[PBEsol+D3(BJ)] monoclinic ordered Mg₀.₇₅Zn₀.₂₅S₀.₇₅Te₀.₂₅ [Pm]: volume = 23.7 Å^3/atom